Simulation summary

NbZr6ScN8 (space group Fm-3m) was studied in anisotropic Eliashberg theory in r²SCAN, where its Tc within anisotropic Migdal-Eliashberg theory at the r2SCAN level equals 17.4 K.